First-principles data

* S1 Se1 Zn2 (space group R3m, rhombohedral), under 1.5 GPa: DFT (PBEsol) calculated smallest direct gap 1.505 eV
* Ag2 Mg2 Sr1 (space group I4/mmm, tetragonal): HSE06 hybrid DFT calculated band gap 0.00 eV
* Be1 Na2 P2 Pb1 (space group P3m1, trigonal): DFT (PBEsol) lowest optical phonon at the zone centre (negative if imaginary) 47.80 cm⁻¹
* ZrTaW2C4 (space group C2/m): HSE06 hybrid DFT (remark: doubtful: it includes the strain energy of another functional's geometry) energy of formation -0.37 eV per atom
* GdBi2O4Cl (space group P4/mmm), -3% biaxial strain in the (001) plane: AM05+U largest spin moment on one atom 6.857 μB
* Ag2 As1 In1 Se4 (space group I-4, tetragonal): DFT (PBEsol) energy of formation -0.13 eV per atom
* La1 Pd1 Sr3 (space group I4mm, tetragonal): AM05 density of states within about 0.2 eV of the Fermi level 1.080 states/eV per atom
* Bi4 S7 Sn1 (space group Cm, monoclinic), using the GeBi4S7 cell parameters: rVV10 calculated band gap 0.32 eV
* Co1 Cu1 O7 P2 (space group C2, monoclinic), under 8 GPa: DFT (PBEsol) largest spin moment on one atom 2.775 μB
* Bi2 P2 Sc1 Ti3 (space group P3m1, trigonal): DFT (PBEsol) reflectance at 589 nm 47.32 %, refractive index at 589 nm 3.439, extinction coefficient at 589 nm 2.531, refractive index at 193 nm 1.391, extinction coefficient at 193 nm 2.224, lowest optical phonon at the zone centre (negative if imaginary) 63.97 cm⁻¹
* S1 Se3 Te2 Zr3 (space group P3m1, trigonal), (0001) plane strained biaxially by -2.4%: r²SCAN+D3(BJ) density of states within about 0.2 eV of the Fermi level 0.232 states/eV per atom, energy relative to the unstrained cell 12.83 meV/atom, mean in-plane stress, positive in tension -3.086 GPa
* C4H5IN2O (space group P-1, triclinic), under biaxial strain of -4.5% in the (010) plane, other dimensions fixed: N12 hole mass (harmonic mean over directions) 2.654 m_e